DFT results

Formula	Space group	System	Theory	Remark	Mean lateral strain ε_lat [%]
As4 Au2 Ba3 Zn2	P-3m1, no. 164	+3% uniaxial deformation along [1-100]	r2SCAN meta-GGA	-	-0.758
Al2 Ga1 In1 P4	P-42m, no. 111	+1.6% uniaxial deformation along [001]	r2SCAN meta-GGA	-	-0.505
Co2 Pd1 Pt1 Si2	P4mm, no. 99	+1.5% uniaxial deformation along [110]	r2SCAN meta-GGA	-	-0.407
Cd1 Rh5	P4/mmm, no. 123	-1.2% uniaxial deformation along [110]	r2SCAN meta-GGA	-	0.403
palladium ditelluride	P-3m1, no. 164	-2.25% uniaxial deformation along [0001]	r2SCAN meta-GGA	-	0.470
Lu2PdAg	P4/mmm	+0.5% uniaxial strain along [110]	r2SCAN meta-GGA	-	-0.161
F2 Mn2 O1 Sr2 Te2	I4/mmm, no. 139	-0.5% uniaxial deformation along [110]	HSE06 hybrid DFT	-	0.162
Li1 Na1 Ra1 Se4 Sn1	I-4, no. 82	+2.4% uniaxial deformation along [001]	r2SCAN meta-GGA	-	-0.578
Al1 Cl6 Ru1	R-3m, no. 166	-1% uniaxial deformation along [0001]	r2SCAN+rVV10	not the ground state	0.268
trigonal GST-147	-	+0.75% uniaxial deformation along [11-20]	r2SCAN+rVV10	-	-0.242
Al2 N3 Sc1	P-6m2, no. 187	+0.75% uniaxial deformation along [1-100]	HSE06 hybrid DFT	-	-0.264
Ga2 S1 Se1	P3m1, no. 156	+1.5% uniaxial deformation along [1-100]	r2SCAN+D3(BJ)	-	-0.362
Al4 As2 P1 Sb1	P-42m, no. 111	+1.2% uniaxial deformation along [110]	r2SCAN meta-GGA	-	-0.295
Cd2 Mg1 S3	I-4m2, no. 119	+1% uniaxial deformation along [001]	r2SCAN meta-GGA	-	-0.415
Co1 N1 Zn3	P4/mmm, no. 123	-2% uniaxial deformation along [001]	r2SCAN meta-GGA	-	0.707
dhcp Pd	P63/mmc	-1.6% uniaxial strain along [11-20]	r2SCAN meta-GGA	-	0.656